{"formula": "MgO", "sg": "#225", "case": "vacancy-boron pair (Vac_Mg–B_Mg), charge 0, spin 1/2, about Cs symmetry, nucleus: Mg with 6 O at 2.00 to 2.23 Å, 2.23 Å from the atom with the most spin", "xc": "DFT-HSE06", "remark": "HSE06, which gave the structure, may spread the hole too far; the isotropic part lacks core polarization", "principal ²⁵Mg hyperfine value (smallest in size) [MHz]": 4.37, "principal ²⁵Mg hyperfine value (middle in size) [MHz]": 6.77, "principal ²⁵Mg hyperfine value (largest in size) [MHz]": 6.78}